DFT results

Calculations on monoclinic InGaAlAs3 (Cm, monoclinic) with DFT (PBE) yield a volume per atom of 26 Å³/atom.
Calculations on RuIr2NbO8 (Imm2) with DFT (PBEsol) yield a volume per atom of 11 Å³/atom.
In experiments on unstrained SiC (6H, P63mc), the hole mass is 1 m_e. With GFN1-xTB (tight binding), we obtain for wurtzite SiC (biaxially strained by -0.8% in the (10-10) plane) a hole eff. mass (directional harmonic avg.) of 1.082 m_e, a strain energy of 2.121 meV/atom and a ⟨σ∥⟩ (tension positive) of -3.776 GPa.
Calculations on a 2D sheet of HfSeTe (under an in-plane biaxial strain of +2.4%) with HSE03 (remark: doubtful) yield a CBM depth below vacuum of 4.6 eV.
With DFT (PBEsol), we obtain for cubic ScTiCo4 (F-43m, cubic) a volume per atom of 12 Å³/atom.
With HSE06@PBE, we obtain for cubic B4P3N (P-43m, cubic) a computed band-gap energy of 1.4 eV.
With r2SCAN meta-GGA, we obtain for Ni3In2Bi2 (C2/m) (+3% biaxial strain in the (100) plane) a density of states within about 0.2 eV of the Fermi energy of 0.543 states/eV per atom, a strain energy of 11.68 meV/atom and a ⟨σ∥⟩ (tension positive) of 2.952 GPa.
With DFT-LDA, we obtain for orthorhombic PbSnSTe (Pmm2, orthorhombic) an E_form of -0.4 eV atom⁻¹.
With DFT (PBE), we obtain for rhombohedral MgCdSe2 (R3m, rhombohedral) (biaxially strained by -1% in the (10-10) plane) a lowest zone-center optical phonon frequency (negative if imaginary) of 42.88 cm-1.
With DFT (PBE), we obtain for tetragonal Sc4AlN5 (I4/mmm, tetragonal) a mass density of 4.186 g cm⁻³, a ⟨dNN⟩ of 2.149 Å, a lattice constant a of 3.154 Å, a lattice parameter c of 22.08 Å and a ⟨d⟩ from the Al site to its 6 NNs of 2.179 Å.
With DFT (PBEsol), we obtain for cubic EuB6 (Pm-3m, cubic) a computed band-gap energy of 0.0 eV.
Calculations on KScZr2O6 (Amm2) with DFT (PBE) yield a mass density of 4.172 g cm⁻³, a ⟨dNN⟩ of 2.100 Å, a lattice constant a of 8.265 Å, a b-axis length of 5.750 Å, a lattice parameter c of 6.071 Å and a ⟨d⟩ from the Zr site to its 6 NNs of 2.114 Å.
With GFN1-xTB (tight binding), we obtain for trigonal Ge3Si5 (P3m1, trigonal) (biaxially strained by -1.5% in the (0001) plane) a volume per atom of 22 Å³/atom.
With DFT (PBEsol), we obtain for Sn4TeS3Se4 (P3m1) a volume per atom of 26 Å³/atom.
Calculations on orthorhombic CoNiCu2 (Imm2, orthorhombic) with SevenNet-0 (machine-learned potential) yield a volume per atom of 11 Å³/atom.
With MACE-MPA-0+D3(BJ) (machine-learned potential), we obtain for rhombohedral NiBrI (R3m, rhombohedral) (biaxially strained by +3% in the (0001) plane) a volume per atom of 27 Å³/atom.